Simulation summary

Q: What does PET-OMat-S (machine-learned potential) give for monoclinic platinum iridium nickel silicide PtIrNi$_2$Si$_4$ (space group #6)?
A: The formation energy is -0.59 eV per atom.

Task: estimate the PBEsol result for cubic Mo-Co compound MoCo$_3$ (space group #221) (at the lattice parameters of TaCo$_3$).
Answer: net magnetic moment 0.16 μB per atom

Q: What does PBEsol give for tetragonal Sr$_4$As$_2$O (space group #139) (uniaxially strained by +3% along [110]) (remark: without LO-TO splitting)?
A: The highest zone-center phonon frequency is 337 cm⁻¹.

Task: estimate the PBEsol result for trigonal Co-Pd-Ni compound CoPd$_2$Ni (space group #156).
Answer: net magnetic moment 0.80 μB per atom